Calculated properties

vdW-DF-cx predicts that Sn$_3$TeSe$_8$ (R-3m, rhombohedral) (+0.75% shear strain between [11-20] and [0001]) has a density of electronic states g(E) within roughly 0.4 eV on either side of the Fermi level of 0.272 states/eV per atom, a strain energy per atom of 0.044 meV/atom and a τ of 0.072 GPa.
MS-B86bl gives HfNbSn$_2$S$_4$Se$_4$ (P-1, triclinic) a density of electronic states g(E) within roughly 0.4 eV on either side of the Fermi level of 0.245 states/eV per atom.
HSE06 predicts that Ba8SbP3 (Amm2) (remark: doubtful) has a density of electronic states g(E) within roughly 0.4 eV on either side of the Fermi level of 0.388 states/eV per atom.
WC gives Sn (Fmmm, orthorhombic) a density of electronic states g(E) within roughly 0.4 eV on either side of the Fermi level of 0.550 states/eV per atom.
r2SCAN+rVV10 predicts that Zn$_4$TeSeCl$_4$ (C2/m, monoclinic) has a density of electronic states g(E) within roughly 0.4 eV on either side of the Fermi level of 0.072 states/eV per atom.
LDA predicts that blue gold (AuIn$_2$) has a density of electronic states g(E) within roughly 0.4 eV on either side of the Fermi level of 0.321 states/eV per atom.
r2SCAN predicts that LuYBi$_2$ (C2/m, monoclinic) has a density of electronic states g(E) within roughly 0.4 eV on either side of the Fermi level of 0.125 states/eV per atom and a highest phonon frequency at q = 0 for the cell used in the calculation of 158.0 cm⁻¹.
PBEsol predicts that Nb$_3$W (Pm-3n, cubic) has a density of electronic states g(E) within roughly 0.4 eV on either side of the Fermi level of 1.189 states/eV per atom, a highest phonon frequency at q = 0 for the cell used in the calculation of 256.9 cm⁻¹ and a ΔH$_{mix}$ from the Pm-3n end members W and Nb of -32.63 meV/atom.
vdW-DF-C09 predicts that La2IrAg (P21/m) has a density of electronic states g(E) within roughly 0.4 eV on either side of the Fermi level of 0.718 states/eV per atom.
MS-B86bl predicts that HfTi$_5$C$_6$ (P-3m1, trigonal) has a density of electronic states g(E) within roughly 0.4 eV on either side of the Fermi level of 0.144 states/eV per atom.
AM05 gives Hf2Ta3NbC6 (P-3m1) a density of electronic states g(E) within roughly 0.4 eV on either side of the Fermi level of 0.291 states/eV per atom.
r2SCAN+rVV10 gives NiPd$_3$Ag (C2/c, monoclinic) a density of electronic states g(E) within roughly 0.4 eV on either side of the Fermi level of 0.804 states/eV per atom, a spin polarization near E$_F$ of -40.97 % and a max. atomic spin moment m$_s$ of 1.156 μB.
r2SCAN gives Au$_6$LiAg (Cmmm, orthorhombic) a density of electronic states g(E) within roughly 0.4 eV on either side of the Fermi level of 0.265 states/eV per atom, a highest phonon frequency at q = 0 for the cell used in the calculation of 271.0 cm⁻¹ and a mixing enthalpy with respect to I4/mmm Au$_3$Ag and I4/mmm Au$_3$Li of 4.599 meV/atom.
MS2 predicts that ZrTa$_2$AlC$_2$ (P6$_3$/mmc, hexagonal) has a density of electronic states g(E) within roughly 0.4 eV on either side of the Fermi level of 0.281 states/eV per atom.
optB88-vdW predicts that Ga$_3$AlNSbAs$_2$ (Pm, monoclinic) has a density of electronic states g(E) within roughly 0.4 eV on either side of the Fermi level of 0.107 states/eV per atom.
r2SCAN predicts that VNi$_2$ (Cmcm, orthorhombic) has a density of electronic states g(E) within roughly 0.4 eV on either side of the Fermi level of 0.786 states/eV per atom, a spin polarization near E$_F$ of 4.78 %, a highest phonon frequency at q = 0 for the cell used in the calculation of 286.9 cm⁻¹ and a max. atomic spin moment m$_s$ of 0.510 μB.
LDA gives Mg$_3$CuO$_4$ (Pm-3m, cubic) a density of electronic states g(E) within roughly 0.4 eV on either side of the Fermi level of 0.163 states/eV per atom and a highest phonon frequency at q = 0 for the cell used in the calculation of 563.4 cm⁻¹.
vdW-DF predicts that SrCa$_3$Mg$_6$Ga$_2$ (R3m, rhombohedral) has a density of electronic states g(E) within roughly 0.4 eV on either side of the Fermi level of 0.644 states/eV per atom.
LDA gives MoAs (P-6m2, hexagonal) a density of electronic states g(E) within roughly 0.4 eV on either side of the Fermi level of 0.447 states/eV per atom and a highest phonon frequency at q = 0 for the cell used in the calculation of 312.1 cm⁻¹.
PBEsol predicts that SiGe (I2$_1$3, cubic) (on the lattice of SiSn) has a density of electronic states g(E) within roughly 0.4 eV on either side of the Fermi level of 0.203 states/eV per atom.
r2SCAN predicts that Ta$_2$Nb$_2$Fe (I4/mmm, tetragonal) has a density of electronic states g(E) within roughly 0.4 eV on either side of the Fermi level of 0.839 states/eV per atom, a spin polarization near E$_F$ of 1.45 % and a max. atomic spin moment m$_s$ of 1.720 μB.
r2SCAN predicts that Ca$_2$Mn$_2$Rh$_2$As$_3$P (C2, monoclinic) has a density of electronic states g(E) within roughly 0.4 eV on either side of the Fermi level of 0.503 states/eV per atom, a highest phonon frequency at q = 0 for the cell used in the calculation of 411.1 cm⁻¹ and a mixing enthalpy with respect to I-4m2 CaMnRhP$_2$ and I-4m2 CaMnRhAs$_2$ of -0.320 meV/atom.
MS-B86bl predicts that Hf2TiPt9 (P-3m1) has a density of electronic states g(E) within roughly 0.4 eV on either side of the Fermi level of 0.386 states/eV per atom.
r2SCAN gives CoPt2Ni (P-1) a density of electronic states g(E) within roughly 0.4 eV on either side of the Fermi level of 0.655 states/eV per atom, a spin polarization near E$_F$ of -46.49 % and a max. atomic spin moment m$_s$ of 2.114 μB.
r2SCAN gives InAlSe$_2$ (I4/mcm, tetragonal) a density of electronic states g(E) within roughly 0.4 eV on either side of the Fermi level of 0.108 states/eV per atom and a highest phonon frequency at q = 0 for the cell used in the calculation of 436.8 cm⁻¹.
mBEEF predicts that Fe6AlGaSi4 (No. 139) has a density of electronic states g(E) within roughly 0.4 eV on either side of the Fermi level of 0.425 states/eV per atom.
r2SCAN+rVV10 gives Sn$_4$Te$_4$SeS (P2/m, monoclinic) a density of electronic states g(E) within roughly 0.4 eV on either side of the Fermi level of 0.420 states/eV per atom, a highest phonon frequency at q = 0 for the cell used in the calculation of 181.7 cm⁻¹ and a mixing enthalpy with respect to R-3m Sn$_2$Te$_2$Se and R-3m Sn$_2$Te$_2$S of 2.209 meV/atom.
WC gives MoCo$_3$ (Pm-3m, cubic) a density of electronic states g(E) within roughly 0.4 eV on either side of the Fermi level of 0.992 states/eV per atom, a spin polarization near E$_F$ of -0.58 % and a max. atomic spin moment m$_s$ of 0.136 μB.
PBEsol gives MnIr$_3$ (P4/mmm, tetragonal) (+0.75% biaxial strain in the (110) plane) (remark: not the ground state) a density of electronic states g(E) within roughly 0.4 eV on either side of the Fermi level of 1.009 states/eV per atom, a highest phonon frequency at q = 0 for the cell used in the calculation of 252.2 cm⁻¹, a max. atomic spin moment m$_s$ of 2.402 μB, a strain energy per atom of 3.316 meV/atom and a mean biaxial stress (tension positive) of 5.098 GPa.
SG4 gives TaW2C2 (C2/m) a density of electronic states g(E) within roughly 0.4 eV on either side of the Fermi level of 0.389 states/eV per atom.
PBEsol gives Y$_3$PdAg$_2$ (P4/mmm, tetragonal) a density of electronic states g(E) within roughly 0.4 eV on either side of the Fermi level of 0.750 states/eV per atom.
rVV10 predicts that Ti2Se3Te (P-6m2) has a density of electronic states g(E) within roughly 0.4 eV on either side of the Fermi level of 0.693 states/eV per atom.